Calculated properties

gallium aluminum selenide GaAlSe2 (space group I4/mcm, tetragonal) / SCAN+rVV10 (remark: doubtful: the gap is so narrow that the bands may be inverted) / hole mass (harmonic mean over directions): 0.389 m_e
intermetallic Sc2Hf3Fe (space group P6_3/mmc, hexagonal) / r2SCAN (remark: without LO-TO splitting) / highest zone-center phonon: 264 cm-1